Formula & Space group & Case & Functional & Result \\
\hline
In$_{4}$Al$_{2}$P$_{5}$Sb & Pm & -4.5% uniaxial strain along [001], other dimensions held & PET-OMAD-S (machine-learned potential) & strain-induced change in total energy 19.30 meV/atom; uniaxial stress (+ tensile, − compressive) -5.596 GPa \\
yttrium scandium indium nitride (Y$_{6}$ScInN$_{8}$) & C2/m & +2% biaxial strain in the (001) plane, other dimensions held & PET-OMat-S (machine-learned potential) & strain-induced change in total energy 13.00 meV/atom; ⟨σ$_{∥}$⟩ (tension positive) 7.098 GPa \\